When the etch step (*O)3Si(CH3) + HCl(g) → (*O)2SiCl(CH3) + *OH (HCl breaking the Si-O back bond) on SiO2 (amorphous, Si-CH3 coverage 4.1 nm⁻²) (at the silicon atom originally bound to oxygen at 1.62, 1.64 and 1.67 Å and to carbon at 1.85 Å, with the 1.62 Å bond being cleaved, 1.45 nm² slab model) is calculated with r²SCAN+rVV10 (remark: may include the release of crowding strain; one patch of a glass that a learned potential made; one site of one small amorphous model), the change in outward dipole moment per cell from the initial surface to the adsorbed products is -0.11 e Å.

We ran rev-vdW-DF2//r²SCAN+rVV10 on the reaction N-H* + MoO2Cl2 → N-MoO2Cl* + HCl at a full inhibitor layer of benzotriazole (bound by benzotriazole + NH2* → C6H4N3* + NH3; 3.4 per nm²) on amorphous Si3N4 with surface densities of 4.3 NH2 and 4.3 NH per nm² (1.16 nm² of surface per supercell) (remark: not checked against measurements; a higher saddle may lie on the way; an unconfirmed saddle; its edge-sharing tetrahedra may be unusually reactive; one patch of a glass that a learned potential made; the slab has a lower form) and found that its transition-state energy relative to the separated reactants is 1.11 eV and its activation energy E_a referenced to the adsorbed state is 1.69 eV.

We ran HSE06 on r²SCAN geometries on an O atom (bonded to 3 In at 2.10 to 2.15 Å) in amorphous 3:2:1 indium-gallium-zinc oxide (quenched sample no. 2, free of defects) (remark: such values missed their lab check; a learned potential made the glass) and found that its electric quadrupole coupling constant C_Q of the O-17 nucleus is 4.91 MHz.

We ran r²SCAN+rVV10 on pyrrole adsorbed on Ir(111), with a quarter layer of O in fcc hollows (2×2) (coverage 0.98 per nm², intact) (remark: a bond of the surface opens) and found that its Q_Bader(adsorbate), net is 0.65 e and its work function change upon adsorption is -1.13 eV.

We ran ωB97M-V//ωB97X-D3(BJ) on gaseous TiCl3(OAc) (name: (acetato)trichlorotitanium) and found that its positive-ion energy change on relaxing from the neutral's geometry is -0.94 eV and its negative-ion energy change on relaxing from the neutral's geometry is -0.55 eV.

We ran transition-state theory on optB88-vdW//r²SCAN+rVV10 on the reaction O-H* + HfI4 → O-HfI3* + HI at a full inhibitor layer of butylphosphonic acid (bound by BuPO3H2 + OH* → PC4H10O3* + H2O; 3.3 per nm²) on a-HfO2 (6.7 OH/nm²) (supercell area 1.19 nm², p_gas = 10 Pa) (remark: not checked against measurements; from a constrained structure, not a true saddle; one patch of a glass that a learned potential made; the true top may be higher; with estimated vibrations) and found that its log10 of the net rate per site in s⁻¹ at 150 °C, for this reaction in the absence of competing ones is -8.7, its log10 of the net rate per site in s⁻¹ at 250 °C, for this reaction in the absence of competing ones is -7.4 and its log10 of the net rate per site in s⁻¹ at 350 °C, for this reaction in the absence of competing ones is -6.5.

When the reaction SiF2CH3* → SiFCH3* + F* on Si-terminated CoSi2(111) is calculated with r²SCAN+rVV10//rev-vdW-DF2 (remark: not checked against measurements), the Δ_rE for separately adsorbed species is 0.24 eV.

We ran rev-vdW-DF2 on the (10-10) hexagonal Ti5Si3 surface [#193] (outer planes as cut: Si2/Si2/Ti2/Ti2 at depths of 0.0/1.4/1.8/2.3 Å) (remark: not checked against measurements) and found that its WF is 5.19 eV. Measurements on Ti5Si3 (P63/mcm) find a work function of 3.71 eV.